Calculated properties

Ba5OS4 [I4] was studied in HSE06, where its calculated VBM–CBM gap equals 3.23 eV.

Within r²SCAN, K3YAs2O6 [P-3m1] is found to have an energy spacing of the two uppermost valence bands of 0.77 eV.

cubic Pb$_{13}$Rh$_4$Sr$_3$ [Pm$\bar{3}$n, cubic] was studied in r²SCAN, where its average volume of strontium atoms by Bader partitioning equals 19.9 Å^3, its average volume of rhodium atoms by Bader partitioning equals 22.1 Å^3 and its average volume of lead atoms by Bader partitioning equals 29.3 Å^3.

triclinic C$_{22}$H$_{28}$Cd$_2$Cl$_2$N$_4$O$_6$ [P$\bar{1}$, triclinic] was studied in r2SCAN+rVV10, where its main component V$_{zz}$ of the EFG tensor at Cd equals -8.10 ×10²¹ V/m², its quadrupole asymmetry parameter for cadmium equals 0.80, its main component V$_{zz}$ of the EFG tensor at Cl equals -7.39 ×10²¹ V/m², its quadrupole asymmetry parameter for chlorine equals 0.26, its absolute value of the nuclear quadrupole coupling constant of chlorine equals 14.6 MHz and its max. NQR freq. (Cl) equals 7.38 MHz.

orthorhombic Zn$_2$Zr$_2$Sc [Cmcm, orthorhombic] was studied in r²SCAN, where its average volume of scandium atoms by Bader partitioning equals 12.8 Å^3, its average volume of zirconium atoms by Bader partitioning equals 20.4 Å^3 and its average volume of zinc atoms by Bader partitioning equals 21.9 Å^3.

tetragonal AuPd$_6$Mn [P4/mmm, tetragonal] was studied in r²SCAN, where its V/N equals 15.2 Å³ per atom.

monoclinic PaAg$_2$Br$_8$ [C2/m, monoclinic] was studied in r2SCAN+rVV10, where its d$_{NN}$(Ag–Br) equals 2.56 Å and its d$_{NN}$(Pa–Br) equals 2.70 Å.

Within r²SCAN, monoclinic In$_2$Pt$_2$Pd$_5$ [C2/m, monoclinic] is found to have a density of states at the Fermi level of 0.47 per eV per atom.